According to DFT (r2SCAN), the recoil ejection of H from the surface of H-passivated Si(110) (initially one H per top-layer Si) with HCl added at a coverage of 2.4 nm⁻² (outward normal impulse on an outermost hydrogen atom bound to 1 surface silicon atom, 1.25 nm² simulation cell at 0 K) (remark: this method missed its lab check on differences between elements' cohesive energies) has an energy to remove a neutral H atom to infinity without relaxation of 3.73 eV. According to collision-limit rate theory on PBE0-D3(BJ)//ωB97X-D3(BJ), the gas-phase ligand exchange Ga(C2H5)F2 + Zn(C2H5)2 → Ga(C2H5)2F + Zn(C2H5)F (remark: not checked against measurements; no saddle was found, and the real rate may be far lower; the pair may be trapped as a complex) has a common logarithm of an upper bound on the second-order rate coefficient in cm³ molecule⁻¹ s⁻¹ at 100 °C in the infinite-pressure limit of -9.6, a common logarithm of an upper bound on the second-order rate coefficient in cm³ molecule⁻¹ s⁻¹ at 200 °C in the infinite-pressure limit of -9.6, a common logarithm of an upper bound on the second-order rate coefficient in cm³ molecule⁻¹ s⁻¹ at 300 °C in the infinite-pressure limit of -9.6 and a common logarithm of an upper bound on the second-order rate coefficient in cm³ molecule⁻¹ s⁻¹ at 400 °C in the infinite-pressure limit of -9.6.